DFT results

V_O in amorphous In-Ga-Zn-O (In:Ga:Zn = 3:1:2 at. ratio), average over 3 sites with 2 In + 1 Zn around the O site, E_F at the CBM, relative to ½O2 by HSE06 (remark: a learned potential made the glass; not checked against measurements) -> E_f (q = +2) 1.94 eV
F interstitial in amorphous In-Ga-Zn-O (In:Ga:Zn = 4:1:1), site occupied as fluoride at defect charge -1, F shared by two In cations 2.11 and 2.18 Å away, electron chemical potential at the CBM, ½F2 reference state by HISS (remark: a learned potential made the glass; not checked against measurements; one site in one model) -> E_f (q = -1) -3.94 eV